cubic ZnV<sub>4</sub>Se<sub>8</sub> (No. 216)
functional: HSE06
calculated minimum vertical gap between the valence and conduction bands: 1.19 eV

orthorhombic Ba<sub>5</sub>Ga<sub>6</sub>O<sub>14</sub> (No. 36)
functional: HSE06
calculated minimum vertical gap between the valence and conduction bands: 4.64 eV
calculated E<sub>g</sub> (with SOC): 4.55 eV

monoclinic Ag<sub>2</sub>PdPtS<sub>4</sub> (No. 10)
functional: HSE06
calculated minimum vertical gap between the valence and conduction bands: 1.44 eV
mass per unit volume: 6.68 g/cc

TlAg2Ga3Al4S12 (P21)
functional: HSE06
calculated minimum vertical gap between the valence and conduction bands: 3.65 eV